{"compound": "rhombohedral Li5NCl2", "space_group": "R-3m, no. 166", "system": "point defect Si_N, sublattice concentration 1/4", "method": "PBE0", "computed energy gap between occupied and unoccupied states [eV]": 0.000, "largest on-site spin moment [Bohr magnetons]": 0.227}
{"compound": "monoclinic Al4SbPAs2", "space_group": "Pm, no. 6", "method": "PBE", "empirically predicted hardness HV [GPa]": 5.511, "polycrystalline longitudinal sound velocity [km s⁻¹]": 5.682, "transverse sound velocity vt of the polycrystalline aggregate [km s⁻¹]": 3.230, "Debye characteristic temperature from elastic data [K]": 368.8}
{"compound": "trigonal NbSiC2", "space_group": "P3m1, no. 156", "system": "point defect N_C (site 1 of 6), doped with 5.56% nitrogen", "method": "r2SCAN", "cell parameter a [angstrom]": 3.206, "unit-cell edge length c [angstrom]": 16.48, "⟨dNN⟩ (dopant site, 4-fold coordination) [angstrom]": 2.022, "relative change in volume per atom [%]": -0.435}
{"compound": "rhombohedral AlInAsSb", "space_group": "R3m, no. 160", "system": "point defect Se_As, doped with 25% selenium", "method": "LAK", "density of states within about 0.4 eV of the Fermi energy [states/eV per atom]": 0.383}